Computed values

Crystal, Case, Method, Remark, Mean Bader charge of the Si bonded to it (before the kick) [e]
H-passivated Si(100)-2×1 (one H on every dimer atom) after H-to-Br exchange at an areal density of 6.8 nm⁻², "recoil ejection of Br from the surface, outermost Br atom with 1 Br-Si bond to the surface, recoil along the outward surface normal, 1.18 nm² cell, 0 K", r2SCAN, Bader's method divides the host's own bonds unreliably, 0.59